Simulation summary

## bare A face of InP(111) reconstructed with 2×2 periodicity, neutral C atom on P's site, 1.80 nm² surface cell
r2SCAN+rVV10 results
remark: this method missed its lab check; a carrier lies partly on the slab's underside
E_seg, 6th → 2nd atomic layer (3-fold site), negative if favorable: 0.16 eV
E_seg, 6th → 4th layer (negative if favorable): 0.11 eV